Calculated properties

With HISS, we obtain for oxygen vacancy in amorphous In–Ga–Zn–O (In:Ga:Zn = 10:1:1) (averaged over sites, Fermi level at EC, chemical potential from ½O2) (remark: a learned potential made the glass; not checked against measurements; some of its traps are shallow in r2SCAN, and may ionise in a larger cell) a formation energy of the defect in the 0 charge state of 3.71 eV.

Calculations on vacancy-compensated 12.5 cation% Al-doped HfO2 in the polar Pca21 structure (3.12% of O sites vacant, dopants grouped on neighbouring cation sites) (stress-free Hf28Al4O62 supercell, uniform ferroelectric switching through the tetragonal phase) with DFT (r2SCAN) (remark: not checked against measurements; the tetragonal structure is distorted) yield a barrier height for polarization switching of 51.9 meV per formula unit, a relative energy of the reversed state (initial state = 0, dopants not redistributed) of 39.8 meV per formula unit and a half the switched polarization along c of 37.3 μC cm⁻².

Calculations on the first transition state in the aqueous cleavage of the Si-O bond of Si(OH)3-OH by HF (1 further explicit water, etchant at 1 mol/L, associative path; at this point: Si-F forms and 2 H transfers) with B3LYP-D4/C-PCM yield a Si–O(leaving group) distance of 1.684 Å, a modulus of the imaginary frequency ωi of 192 cm⁻¹, a r(Si–F, forming) of 2.022 Å and an angle of the bond being formed to the leaving-group bond of 83 degrees.

Calculations on BH2F* on Mo(321) with r²SCAN+rVV10//rev-vdW-DF2 (remark: the same calculation in rev-vdW-DF2 missed its lab check) yield an adsorption energy, with more negative values meaning stronger binding of -2.23 eV and a ΔEf (vs. BH3(g), HF(g), H2(g)) of -3.65 eV.

Calculations on the reaction AlI* → Al* + I* on Al-terminated γ-TiAl(110) with harmonic transition-state theory on optB88-vdW//rev-vdW-DF2 (remark: the same calculation in rev-vdW-DF2 missed its lab check on barriers) yield a log10(kf/s⁻¹) at 200 °C of 4.4, a log10(kf/s⁻¹) at 300 °C of 5.9, a log10(kf/s⁻¹) at 400 °C of 6.9, a log10(k_rev/s⁻¹) at 300 °C, per site at unit coverages of 12.0 and a log10 of the probability of reaction per surface impingement from the gas at 300 °C of 0.0.

With r²SCAN+rVV10, we obtain for a C atom (in CH3; bonded to 3 H, and to Zn of the surface) of reacted InMe3 (split into C2H6In (on O) and CH3 (on Zn)) on hydroxylated wurtzite ZnO(0001) (5.6 bridging OH/nm²) (surface coverage 0.92 nm⁻²) (remark: the slab has an unscreened polarization field; other products may be lower) a min. C-H bond distance of 1.09 Å, a maximum C–H bond length of 1.10 Å, a r(C_ads–Zn_surf) of 1.98 Å and a vertical offset Δz from the highest non-H atom of the pre-adsorption surface of 0.8 Å.

With r²SCAN-D4//rev-vdW-DF2, we obtain for solid Co(C6H12N3S2)3 (C6H12N3S2 has SMILES CN(C)C(=S)N=C([S-])N(C)C) (molecular crystal, space group Pca21, 4 formula units per primitive cell) (remark: the same calculation in rev-vdW-DF2 missed its lab check on differences between like compounds; melting and decomposition are ignored; this method overstates metal-organics' vapor pressures, on average over tenfold; a very soft mode may overstate the entropy and pressure) a decimal logarithm of the saturated vapour pressure in Pa at 25 °C of -15.6, a decimal logarithm of the saturated vapour pressure in Pa at 300 °C of 2.1, a decimal logarithm of the saturated vapour pressure in Pa at 350 °C of 3.6, a decimal logarithm of the saturated vapour pressure in Pa at 400 °C of 4.8 and a T_sub at a vapor pressure of 1 Torr of 575 K.

Calculations on the reaction Hf(NMe2)4 → C8H23HfN4* + H* (by C-H scission; Hf(NMe2)4 = tetrakis(dimethylamido)hafnium) at a full inhibitor layer of HCOOH (bound by HCOOH → CHO2* + ½ H2; 6.7 per nm²) on bare Cu(111) (1.48 nm² cell) with rev-vdW-DF2//r²SCAN+rVV10 (remark: not checked against measurements; an unconfirmed saddle; the inhibitors move aside, over an unknown barrier) yield a transition-state energy referenced to the reactants at infinite separation of -0.25 eV and an activation barrier from the adsorbed state of 0.57 eV.